Calculated properties

Sc5FePo6 (P-31m, trigonal) by r2SCAN meta-GGA (remark: not the ground state) => net spin moment 0.26 Bohr magnetons per atom
Co3Si (Pm-3m, cubic), -0.75% biaxial strain in the (111) plane by HSE06 hybrid DFT => density of states N(E) averaged over approximately E_F ± 0.2 eV 0.273 states/eV per atom, spin polarization P close to the Fermi level -6.02 %, largest single-site spin moment (m_max) 1.772 μ_B, E(ε) − E(0) 1.681 meV per atom, average in-plane stress (tensile positive) -3.163 GPa
ordered Hg0.75Zn0.25S0.5Te0.5 (Pmm2, orthorhombic), -1.2% biaxial strain in the (001) plane by DFT (PBEsol) (remark: without LO-TO splitting) => maximum zone-center phonon frequency (no LO-TO splitting) 258 cm-1
La4Pt2CuAg5 (Fmm2, orthorhombic) by DFT (PBEsol) (remark: doubtful: the cell and its end members may not have kept one structure) => energy of mixing ΔE_mix (reference states: La2PtCu3 and La2PtAg3, both in space group Pmm2) 16.93 meV per atom
ordered ZnS0.6Te0.4 (C2, monoclinic), +3% uniaxial strain along [010] by PET-OMat-S (machine-learned potential) (remark: without LO-TO splitting) => maximum zone-center phonon frequency (no LO-TO splitting) 287 cm-1
ordered ZnSiP0.5Sb1.5 (C2, monoclinic) by PBEsol0+SOC => B_0 69 GPa
Sr2In2O5 (P4/mmm, tetragonal) by SCAN+rVV10 (remark: doubtful) => orientationally averaged effective hole mass (harmonic average) 0.765 m0
Ca3CdO4 (Pmmm) by vdW-DF2 => E_f -2.88 eV atom⁻¹
Ru2NiAl3 (P4/mmm) by DFT (PBEsol) => ρ(300 K) 11.2 μΩ-cm
GaAlSe3 (R32, rhombohedral) by r2SCAN0 => calculated smallest valence-to-conduction band gap at the same k-point 1.953 eV
LiH (Fm-3m, cubic) by DFT (PBEsol) => VRH Poisson's ratio 0.070, speed of sound (longitudinal, polycrystalline) 10.80 km s⁻¹, v_t (polycrystal) 7.340 km s⁻¹, Debye temperature derived from elastic moduli 1199 K [observed: Poisson's ratio 0.086 (polycrystal, 298 K, 7Li isotope, ultrasound), longitudinal speed of sound 10.15 km/s (polycrystal, 298 K, 7Li isotope, Voigt average of single-crystal constants, ultrasound), transverse speed of sound 6.7 km/s (polycrystal, 298 K, 7Li isotope, shock waves), Debye temperature 1190 K (calorimetric, 7LiH, low-temperature value)]
YMoGa (P4/nmm, tetragonal) by HSE06 hybrid DFT => density of states N(E) averaged over approximately E_F ± 0.2 eV 0.350 states/eV per atom, spin polarization P close to the Fermi level 42.24 %, largest single-site spin moment (m_max) 0.252 μ_B
Y2CoGe (Amm2, orthorhombic) by r2SCAN meta-GGA (remark: without LO-TO splitting) => maximum zone-center phonon frequency (no LO-TO splitting) 221 cm-1
Nb2MoAl9 (Fmmm, orthorhombic) by r2SCAN meta-GGA => average volume per atom 15.5 Å³/atom
Pt5NiSi3 (Amm2, orthorhombic) by DFT-LDA => density of states N(E) averaged over approximately E_F ± 0.2 eV 0.225 states/eV per atom
SnGe5P6 (Cm, monoclinic), at 3 GPa by r2SCAN+D3(BJ) (remark: without LO-TO splitting) => maximum zone-center phonon frequency (no LO-TO splitting) 394 cm-1